When cubic Ti3Ir2SnO (space group Fd-3m, cubic) is calculated with DFT (r2SCAN), the bulk modulus is 206 GPa. When trigonal Zr19Te21 (space group P31m, trigonal) is calculated with DFT (r2SCAN), the bulk modulus is 83 GPa. We ran r2SCAN+rVV10 on WSi2P4 (space group P63/mmc) and found that its bulk modulus is 56 GPa. When orthorhombic FeNi2Pd3 (space group Cmmm, orthorhombic) is calculated with DFT (r2SCAN), the bulk modulus is 190 GPa.